Computed values

- a shorted capacitor of polar (Pca21) Hf0.5Zr0.5O2 (001) between Ti-ended TiN(111) electrodes, 8 cation planes thick, ordered alloy, rock-salt TiN strained to fit the film, abrupt single-domain model, polarization counted from cubic fluorite, with Zr in place of all the outermost cations at its top interface, polarized toward the top interface: r²SCAN+rVV10 (remark: not checked against measurements) out-of-plane polarization in the film's middle as a share of the bulk's 90 %
- a shorted capacitor of polar (Pca21) Hf0.5Zr0.5O2 (001) on Ti-ended TiN(111) and under Mo(110), 8 cation planes thick, ordered alloy, rock-salt TiN and bcc Mo strained to fit the film, abrupt single-domain model, polarization counted from cubic fluorite, polarized away from the top interface: r²SCAN+rVV10 (remark: not checked against measurements; the film became distorted at an interface) out-of-plane polarization in the film's middle as a share of the bulk's 80 %